Calculated properties

r2SCAN meta-GGA gives LaN in P3121 a net magnetic moment μ of 0.0 μ_B/atom.
DFT (PBE) predicts that CsNi5SnSe2 in P4/mmm has a net magnetic moment μ of 0.0 μ_B/atom.
DFT (PBE) predicts that Cs2Pt2Pb in Immm has a net magnetic moment μ of 0.0 μ_B/atom.
DFT (PBEsol) predicts that PaTe2 in No. 164 (remark: the magnetic order is undecided) has a net magnetic moment μ of 0.3 μ_B/atom.
r2SCAN meta-GGA gives PrMg4Zr in P4/nmm (remark: 4f moments left out) a net magnetic moment μ of 0.0 μ_B/atom.
r2SCAN+rVV10 gives Sr3SnSe4 in R-3m a net magnetic moment μ of 0.0 μ_B/atom.
r2SCAN meta-GGA predicts that ZnCaRb2H6 in No. 225 has a net magnetic moment μ of 0.0 μ_B/atom.
r2SCAN+rVV10 predicts that MgSn2O5 in Cmcm has a net magnetic moment μ of 0.0 μ_B/atom.
r2SCAN+rVV10 predicts that SnHfO4 in No. 65 has a net magnetic moment μ of 0.0 μ_B/atom.
r2SCAN meta-GGA predicts that NaTaN2 in R-3m has a net magnetic moment μ of 0.0 μ_B/atom.
r2SCAN meta-GGA gives CuLi3O2 in No. 155 a net magnetic moment μ of 0.0 μ_B/atom.
r2SCAN+rVV10 predicts that BiZrH in No. 129 has a net magnetic moment μ of 0.0 μ_B/atom.